a Ga dangling bond (backed by three N) near the interface of Si3N4 on the polar faces of GaN (0.6 Å into the GaN from interface 1, the Ga face, (0001), of GaN against Si3N4, total charge 0, reaction: Ga• + HF → Ga-F + H) was studied in r²SCAN (remark: one path at one site in one model; the released atom ends up bonded, not free; an end point may not be fully relaxed; more than one step, with one saddle converged; not checked against measurements), where its energy of the transition state relative to the neutral dangling bond alone and HF in the gas equals 0.63 eV.
a near-interface Si dangling bond with three O neighbours in SiO2/Si(001) (model 4) (3.3 Å into the amorphous SiO2 from interface 1, total charge 0, reaction: Si• + HF → Si-F + H) was studied in r²SCAN (remark: one path at one site in one model; the released atom ends up bonded, not free; not checked against measurements), where its energy of the transition state relative to the neutral dangling bond alone and HF in the gas equals 0.50 eV.